Computed values

scalar-relativistic r2SCAN predicts that an isolated pair of neutral V and Ba atoms (lowest electronic state found) has an energy separation of the two lowest-lying electronic configurations found at an internuclear distance of 1 Å of 0.38 eV, an energy separation of the two lowest-lying electronic configurations found at an internuclear distance of 1.1 Å of 0.36 eV, an energy separation of the two lowest-lying electronic configurations found at an internuclear distance of 1.3 Å of 0.03 eV, an energy separation of the two lowest-lying electronic configurations found at an internuclear distance of 1.4 Å of 0.24 eV, an energy separation of the two lowest-lying electronic configurations found at an internuclear distance of 1.5 Å of 0.53 eV and an energy separation of the two lowest-lying electronic configurations found at an internuclear distance of 1.6 Å of 0.32 eV. scalar-relativistic r2SCAN gives an isolated neutral Ca–Re atom pair (energetically lowest electronic state obtained) an energy separation of the two lowest-lying electronic configurations found at an internuclear distance of 0.9 Å of 0.31 eV, an energy separation of the two lowest-lying electronic configurations found at an internuclear distance of 1.2 Å of 0.30 eV, an energy separation of the two lowest-lying electronic configurations found at an internuclear distance of 1.3 Å of 0.43 eV, an energy separation of the two lowest-lying electronic configurations found at an internuclear distance of 1.6 Å of 0.44 eV, an energy separation of the two lowest-lying electronic configurations found at an internuclear distance of 1.8 Å of 0.57 eV and an energy separation of the two lowest-lying electronic configurations found at an internuclear distance of 2 Å of 0.87 eV. scalar-relativistic r2SCAN predicts that an isolated neutral B–Ca atom pair (energetically lowest electronic state obtained) has an energy separation of the two lowest-lying electronic configurations found at an internuclear distance of 0.1 Å of 0.14 eV, an energy separation of the two lowest-lying electronic configurations found at an internuclear distance of 1.4 Å of 0.76 eV, an energy separation of the two lowest-lying electronic configurations found at an internuclear distance of 1.5 Å of 0.42 eV, an energy separation of the two lowest-lying electronic configurations found at an internuclear distance of 1.6 Å of 0.09 eV, an energy separation of the two lowest-lying electronic configurations found at an internuclear distance of 1.8 Å of 0.59 eV and an energy separation of the two lowest-lying electronic configurations found at an internuclear distance of 2.2 Å of 0.62 eV. scalar-relativistic r2SCAN predicts that an isolated neutral Se–Re atom pair (energetically lowest electronic state obtained) has an energy separation of the two lowest-lying electronic configurations found at an internuclear distance of 0.35 Å of 0.61 eV, an energy separation of the two lowest-lying electronic configurations found at an internuclear distance of 0.4 Å of 0.35 eV, an energy separation of the two lowest-lying electronic configurations found at an internuclear distance of 0.5 Å of 0.41 eV, an energy separation of the two lowest-lying electronic configurations found at an internuclear distance of 0.9 Å of 0.98 eV, an energy separation of the two lowest-lying electronic configurations found at an internuclear distance of 1 Å of 0.77 eV and an energy separation of the two lowest-lying electronic configurations found at an internuclear distance of 1.1 Å of 0.90 eV. scalar-relativistic r2SCAN gives an isolated neutral Ar–Tc atom pair (energetically lowest electronic state obtained) an energy separation of the two lowest-lying electronic configurations found at an internuclear distance of 0.9 Å of 0.95 eV, an energy separation of the two lowest-lying electronic configurations found at an internuclear distance of 1 Å of 0.27 eV, an energy separation of the two lowest-lying electronic configurations found at an internuclear distance of 1.1 Å of 0.81 eV, an energy separation of the two lowest-lying electronic configurations found at an internuclear distance of 1.2 Å of 0.07 eV, an energy separation of the two lowest-lying electronic configurations found at an internuclear distance of 1.3 Å of 0.52 eV and an energy separation of the two lowest-lying electronic configurations found at an internuclear distance of 1.4 Å of 0.59 eV. scalar-relativistic r2SCAN gives an isolated neutral Rb–Rh atom pair (energetically lowest electronic state obtained) an energy separation of the two lowest-lying electronic configurations found at an internuclear distance of 0.35 Å of 0.75 eV, an energy separation of the two lowest-lying electronic configurations found at an internuclear distance of 0.4 Å of 0.76 eV, an energy separation of the two lowest-lying electronic configurations found at an internuclear distance of 0.45 Å of 0.84 eV, an energy separation of the two lowest-lying electronic configurations found at an internuclear distance of 0.6 Å of 0.37 eV, an energy separation of the two lowest-lying electronic configurations found at an internuclear distance of 2 Å of 0.66 eV and an energy separation of the two lowest-lying electronic configurations found at an internuclear distance of 2.2 Å of 0.01 eV. scalar-relativistic r2SCAN predicts that an isolated neutral Cl–Ta atom pair (energetically lowest electronic state obtained) has an energy separation of the two lowest-lying electronic configurations found at an internuclear distance of 0.7 Å of 0.05 eV, an energy separation of the two lowest-lying electronic configurations found at an internuclear distance of 0.8 Å of 0.24 eV, an energy separation of the two lowest-lying electronic configurations found at an internuclear distance of 0.9 Å of 0.78 eV, an energy separation of the two lowest-lying electronic configurations found at an internuclear distance of 1 Å of 0.86 eV, an energy separation of the two lowest-lying electronic configurations found at an internuclear distance of 1.1 Å of 0.66 eV and an energy separation of the two lowest-lying electronic configurations found at an internuclear distance of 1.2 Å of 0.72 eV. scalar-relativistic r2SCAN gives an isolated neutral Li–Ag atom pair (energetically lowest electronic state obtained) an energy separation of the two lowest-lying electronic configurations found at an internuclear distance of 0.35 Å of 0.67 eV, an energy separation of the two lowest-lying electronic configurations found at an internuclear distance of 0.4 Å of 0.66 eV, an energy separation of the two lowest-lying electronic configurations found at an internuclear distance of 0.45 Å of 0.61 eV, an energy separation of the two lowest-lying electronic configurations found at an internuclear distance of 0.5 Å of 0.55 eV, an energy separation of the two lowest-lying electronic configurations found at an internuclear distance of 0.6 Å of 0.45 eV and an energy separation of the two lowest-lying electronic configurations found at an internuclear distance of 0.7 Å of 0.40 eV. scalar-relativistic r2SCAN predicts that an isolated neutral Be–Os atom pair (energetically lowest electronic state obtained) has an energy separation of the two lowest-lying electronic configurations found at an internuclear distance of 0.9 Å of 0.75 eV, an energy separation of the two lowest-lying electronic configurations found at an internuclear distance of 1 Å of 0.08 eV, an energy separation of the two lowest-lying electronic configurations found at an internuclear distance of 1.2 Å of 0.78 eV, an energy separation of the two lowest-lying electronic configurations found at an internuclear distance of 1.3 Å of 0.16 eV, an energy separation of the two lowest-lying electronic configurations found at an internuclear distance of 1.4 Å of 0.63 eV and an energy separation of the two lowest-lying electronic configurations found at an internuclear distance of 1.5 Å of 0.74 eV. scalar-relativistic r2SCAN gives an isolated neutral Pt–Au atom pair (energetically lowest electronic state obtained) an energy separation of the two lowest-lying electronic configurations found at an internuclear distance of 1.3 Å of 0.53 eV, an energy separation of the two lowest-lying electronic configurations found at an internuclear distance of 1.4 Å of 0.88 eV, an energy separation of the two lowest-lying electronic configurations found at an internuclear distance of 1.5 Å of 0.72 eV, an energy separation of the two lowest-lying electronic configurations found at an internuclear distance of 1.6 Å of 0.45 eV, an energy separation of the two lowest-lying electronic configurations found at an internuclear distance of 1.8 Å of 0.15 eV and an energy separation of the two lowest-lying electronic configurations found at an internuclear distance of 2 Å of 0.04 eV. scalar-relativistic r2SCAN gives an isolated neutral Fe–Cu atom pair (energetically lowest electronic state obtained) an energy separation of the two lowest-lying electronic configurations found at an internuclear distance of 1.3 Å of 0.05 eV, an energy separation of the two lowest-lying electronic configurations found at an internuclear distance of 1.4 Å of 0.16 eV, an energy separation of the two lowest-lying electronic configurations found at an internuclear distance of 1.5 Å of 0.16 eV, an energy separation of the two lowest-lying electronic configurations found at an internuclear distance of 1.6 Å of 0.15 eV, an energy separation of the two lowest-lying electronic configurations found at an internuclear distance of 1.8 Å of 0.13 eV and an energy separation of the two lowest-lying electronic configurations found at an internuclear distance of 2 Å of 0.13 eV. scalar-relativistic r2SCAN gives an isolated neutral Rb–Bi atom pair (energetically lowest electronic state obtained) an energy separation of the two lowest-lying electronic configurations found at an internuclear distance of 0.35 Å of 0.60 eV, an energy separation of the two lowest-lying electronic configurations found at an internuclear distance of 0.6 Å of 0.78 eV, an energy separation of the two lowest-lying electronic configurations found at an internuclear distance of 0.7 Å of 0.45 eV, an energy separation of the two lowest-lying electronic configurations found at an internuclear distance of 2.2 Å of 0.69 eV, an energy separation of the two lowest-lying electronic configurations found at an internuclear distance of 2.4 Å of 0.02 eV and an energy separation of the two lowest-lying electronic configurations found at an internuclear distance of 2.6 Å of 0.54 eV. scalar-relativistic r2SCAN predicts that an isolated pair of neutral N and Mn atoms (lowest electronic state found) has an energy separation of the two lowest-lying electronic configurations found at an internuclear distance of 0.4 Å of 0.18 eV, an energy separation of the two lowest-lying electronic configurations found at an internuclear distance of 0.45 Å of 0.03 eV, an energy separation of the two lowest-lying electronic configurations found at an internuclear distance of 0.5 Å of 0.08 eV, an energy separation of the two lowest-lying electronic configurations found at an internuclear distance of 0.6 Å of 0.03 eV, an energy separation of the two lowest-lying electronic configurations found at an internuclear distance of 0.7 Å of 0.48 eV and an energy separation of the two lowest-lying electronic configurations found at an internuclear distance of 1.2 Å of 0.67 eV. scalar-relativistic r2SCAN gives an isolated neutral Rb–Rb atom pair (energetically lowest electronic state obtained) an energy separation of the two lowest-lying electronic configurations found at an internuclear distance of 1.2 Å of 0.17 eV, an energy separation of the two lowest-lying electronic configurations found at an internuclear distance of 1.3 Å of 0.08 eV, an energy separation of the two lowest-lying electronic configurations found at an internuclear distance of 1.4 Å of 0.53 eV, an energy separation of the two lowest-lying electronic configurations found at an internuclear distance of 1.5 Å of 0.86 eV, an energy separation of the two lowest-lying electronic configurations found at an internuclear distance of 2.4 Å of 0.91 eV and an energy separation of the two lowest-lying electronic configurations found at an internuclear distance of 2.6 Å of 0.79 eV. scalar-relativistic r2SCAN predicts that an isolated neutral Mg–Hf atom pair (energetically lowest electronic state obtained) has an energy separation of the two lowest-lying electronic configurations found at an internuclear distance of 0.3 Å of 0.06 eV, an energy separation of the two lowest-lying electronic configurations found at an internuclear distance of 0.35 Å of 0.43 eV, an energy separation of the two lowest-lying electronic configurations found at an internuclear distance of 0.4 Å of 0.58 eV, an energy separation of the two lowest-lying electronic configurations found at an internuclear distance of 0.45 Å of 0.43 eV, an energy separation of the two lowest-lying electronic configurations found at an internuclear distance of 0.5 Å of 0.35 eV and an energy separation of the two lowest-lying electronic configurations found at an internuclear distance of 0.6 Å of 0.26 eV. scalar-relativistic r2SCAN predicts that an isolated neutral O–Ag atom pair (energetically lowest electronic state obtained) has an energy separation of the two lowest-lying electronic configurations found at an internuclear distance of 1 Å of 0.48 eV, an energy separation of the two lowest-lying electronic configurations found at an internuclear distance of 1.1 Å of 0.22 eV, an energy separation of the two lowest-lying electronic configurations found at an internuclear distance of 1.2 Å of 0.07 eV, an energy separation of the two lowest-lying electronic configurations found at an internuclear distance of 1.3 Å of 0.06 eV, an energy separation of the two lowest-lying electronic configurations found at an internuclear distance of 1.4 Å of 0.16 eV and an energy separation of the two lowest-lying electronic configurations found at an internuclear distance of 1.5 Å of 0.34 eV.